According to r2SCAN meta-GGA, BaSr2Sn3O9 (P4/mmm) has a lattice constant a of 4.090 Å, a lattice constant c of 12.27 Å, a density of 6.577 g/cm³ and a mean distance to the nearest neighbour of 2.207 Å.